crystal, case, theory, remark, change in the ferromagnetic slab's spin magnetic moment on monolayer formation [μB per molecule]
clean cobalt (0001) surface, "ordered monolayer of the phosphonic acid C11H25O3P (R-PO(OH)2 → RPO3H* + ½ H2, R = undecyl), 3.17 molecules per nm², 1 per cell", BEEF-vdW on rev-vdW-DF2 geometries, not checked against measurements; uncertain by about 0.2 μB, 0.1